Simulation summary

| Compound | Symmetry | System | Method | Remark | Result |
|---|---|---|---|---|---|
| YRu | P6$_3$/mmc | - | HSE06 hybrid DFT | without LO-TO splitting | ω$_{max}$(Γ) 326 cm-1 |
| CaAuGa$_6$ | P4/mmm | - | DFT (PBEsol) | - | volume 20 Å3/atom |
| ordered GaSe$_{0.75}$S$_{0.25}$ | P6$_3$mc | -2.4% [1$\bar{1}$00] uniaxial strain | rev-vdW-DF2 | - | volume 24 Å3/atom |
| Ga2AsSb | R3m | +1% biaxial strain in the (10-10) plane | optB88-vdW | - | DOS within ~0.2 eV of E$_F$ 0.034 states/eV per atom |